Calculated properties

gaseous ZrCl(NMe2), name: chloro(dimethylamido)zirconium / binary-encounter-Bethe (BEB) theory on Hartree-Fock orbitals with an ωB97M-V threshold (remark: not checked against measurements; Hartree-Fock's electronic state may differ from DFT's; a ground state's spin is unsure) / k_ion (Maxwellian electrons, k_BT = 2 eV): 1.4e-15 m³/s / k_ion (Maxwellian electrons, k_BT = 3 eV): 6.9e-15 m³/s / k_ion (Maxwellian electrons, k_BT = 5 eV): 3.1e-14 m³/s / k_ion (Maxwellian electrons, k_BT = 10 eV): 1.3e-13 m³/s